Q: What does PET-OMat-S (machine-learned potential) give for ZrMoZn4 in F-43m (-0.5% biaxial strain in the (111) plane)?
A: The lowest optical-branch frequency at the BZ center (negative for an imaginary mode) is 80.04 1/cm.

Task: estimate the DFT-HSE06 result for AlZnAu₂Mg in P3m1.
Answer: lowest optical-branch frequency at the BZ center (negative for an imaginary mode) 71.66 1/cm

Task: estimate the DFT-PBEsol result for V₂W in Fd3̄m.
Answer: lowest optical-branch frequency at the BZ center (negative for an imaginary mode) 150.7 1/cm

Task: estimate the DFT-r2SCAN result for Zn₂CaBaGe₂ in P3̄m1 (same cell size and shape as BaCaZn₂Sn₂).
Answer: lowest optical-branch frequency at the BZ center (negative for an imaginary mode) 47.51 1/cm